DFT results

formula, symmetry, method, electronic DOS in a window of about ±0.2 eV centered on the Fermi energy [states/eV per atom]
tetragonal HfAsN, "P4/nmm, no. 129", PBEsol, 0.108